Simulation summary

β-Si3N4, C in an interstitial position, charge +1, spin 1/2, about C1 symmetry, nucleus: N with 1 C at 1.36 Å and 2 Si at 1.72 Å, 1.36 Å from the atom with the most spin by HSE06 hybrid DFT -> isotropic part of the nitrogen-14 hyperfine tensor -3.05 MHz, b(¹⁴N) in A∥ = a + 2b 3.70 MHz, CQ(¹⁴N) -3.56 MHz, quadrupolar asymmetry parameter ηQ 0.33, spin-up minus spin-down electron count in the atom's Voronoi cell 0.053 electrons, s-projected spin magnetization within the atom's PAW sphere -0.001 electrons
sinoite (Si2N2O), defect pair of H in an interstitial position and a N vacancy, charge -1, spin 1/2, about C1 symmetry, nucleus: N with 3 Si at 1.71 to 1.81 Å, 1.81 Å from the atom with the most spin by PBEsol on HSE06 geometries (remark: this charge is never the stable one) -> isotropic part of the nitrogen-14 hyperfine tensor 36.7 MHz, b(¹⁴N) in A∥ = a + 2b 2.13 MHz, CQ(¹⁴N) -2.10 MHz, spin-up minus spin-down electron count in the atom's Voronoi cell 0.059 electrons